DFT results

GaCrTiC in P$\bar{6}$m2, hexagonal by r2SCAN+SOC -> anisotropy constant K 0.13 MJ/m³, magnetic anisotropy ΔE 0.040 meV per magnetic atom, μ₀H_a 0.79 T, magnetic hardness parameter √(K/(μ₀M_s²)) 1.00, theoretical limit of the magnetic energy product (BH)_max 32 kJ/m³
Ga$_{4}$IrCo$_{3}$ in I4/mmm, tetragonal by r2SCAN+SOC -> anisotropy constant K -2.06 MJ/m³, magnetic anisotropy ΔE -0.42 meV per magnetic atom
CoFe$_{2}$Mn in I4/mmm, tetragonal by r2SCAN+SOC -> anisotropy constant K 2.35 MJ/m³, magnetic anisotropy ΔE 0.17 meV per magnetic atom, μ₀H_a 8.6 T, magnetic hardness parameter √(K/(μ₀M_s²)) 2.51, theoretical limit of the magnetic energy product (BH)_max 93 kJ/m³
Ga$_{2}$Co$_{2}$YLa in P$\bar{3}$m1, trigonal by r2SCAN+SOC -> anisotropy constant K 0.18 MJ/m³, magnetic anisotropy ΔE 0.068 meV per magnetic atom